Calculated properties

monoclinic PtMo2Si2 (space group C2/m, no. 12) by r²SCAN → Pt-site bond length averaged over the 4 nearest neighbours 2.387 Å
monoclinic Pt2GaS3 (space group Cm, no. 8) by r²SCAN → Pt-site bond length averaged over the 4 nearest neighbours 2.424 Å